Computed values

DD-PBE0 on HSE06 geometries run on quartz-type germanium dioxide, defect pair of P substituting for Ge and Y substituting for Ge (P_Ge–Y_Ge), charge +1, spin 1/2, about C1 symmetry, nucleus: Ge with 4 O at 1.74 Å, 4.42 Å from the atom with the most spin (remark: a lower, rearranged state exists) finished: e²qQ/h of ⁷³Ge = 8.31 MHz, spin-up minus spin-down electron count in the atom's Voronoi cell = 0.000 electrons